Simulation summary

[DFT (PBEsol)] 5-atom Nb nucleus on an Ir(111) substrate, unreacted with the surface (remark: the same calculation in r2SCAN+rVV10 missed its lab check): ΔE(upright or heaped − flat-lying) = 1.08 eV
[r²SCAN+rVV10] cluster of 5 nickel atoms on hydroxylated monoclinic HfO2(-111) with terminal and bridging OH densities of 2.3 and 2.3 per nm², unreacted with the surface (remark: this method missed its lab check): ΔE(upright or heaped − flat-lying) = -0.09 eV
[DFT (PBEsol)] Sb_2 cluster on the clean Ta-terminated θ-TaN(0001) surface, unreacted with the surface (remark: the same calculation in r2SCAN+rVV10 missed its lab check): ΔE(upright or heaped − flat-lying) = 3.84 eV
[DFT (PBEsol)] cluster of 5 Pt atoms on W(110) precovered with 0.5 ML of O at threefold sites in a (2×1) pattern, unreacted with the surface (remark: the same calculation in r2SCAN+rVV10 missed its lab check; a larger cell may hold a lower, longer shape; rests on an intact structure that is metastable against reacting with the surface; the flat form may be barely stable, or a saddle; the flat form isn't level): ΔE(upright or heaped − flat-lying) = 0.13 eV